Computed values

| crystal | space group | case | method | result |
|---|---|---|---|---|
| Cu$_{2}$OSe | No. 5 | P on the Se site, 1/8 substitution | LDA | density of states within about 0.4 eV of the Fermi level 0.382 states/eV per atom |
| fcc hafnium | - | - | GGA-PBE | density of states within about 0.4 eV of the Fermi level 1.499 states/eV per atom |
| GaAlNAs | R3m | Hg substituting for Al, 1 in 7 | GGA-PBE | density of states within about 0.4 eV of the Fermi level 0.132 states/eV per atom |
| CaAu$_{5}$ | No. 216 | - | GGA-PBEsol | density of states within about 0.4 eV of the Fermi level 0.317 states/eV per atom |
| Nb$_{2}$W$_{3}$ | No. 139 | neutral W vacancy (next to 8 W), supercell of 25 atoms | LAK | density of states within about 0.4 eV of the Fermi level 0.697 states/eV per atom |
| Pb$_{2}$Sn$_{2}$Se$_{5}$S | - | two-dimensional (2D) nanosheet | LDA | density of states within about 0.4 eV of the Fermi level 0.298 states/eV per atom; energy of mixing from PbSnSe3 and PbSnS3 as such sheets 4.972 meV/atom |
| hP12-tungsten diboride | No. 194 | N on the B site (site 3 of 3), 4.17% N substitution | r²SCAN | density of states within about 0.4 eV of the Fermi level 0.373 states/eV per atom |
| θ-CuGa2 | P4/mmm | under -0.75% of biaxial strain in the (001) plane | WC | density of states within about 0.4 eV of the Fermi level 0.268 states/eV per atom |
| TaMoS$_{2}$Te$_{2}$ | No. 187 | - | GGA-PBE | density of states within about 0.4 eV of the Fermi level 0.530 states/eV per atom |
| MoVTe4 | P-6m2 | neutral O interstitial, 24-atom cell | rev-vdW-DF2 | density of states within about 0.4 eV of the Fermi level 0.416 states/eV per atom; spin polarisation near the Fermi level -14.39 %; net spin moment of the cell 3.556 μB; largest spin moment on one atom 0.849 μB |
| Co$_{3}$Ag | No. 221 | - | LDA | density of states within about 0.4 eV of the Fermi level 1.295 states/eV per atom; spin polarisation near the Fermi level -74.12 %; largest spin moment on one atom 1.665 μB |
| Ca$_{3}$Hg$_{3}$As$_{2}$P | No. 143 | Ge on the As site (next to 6 Ca and 3 Hg), 1/6 substitution | GGA-PBE | density of states within about 0.4 eV of the Fermi level 0.348 states/eV per atom |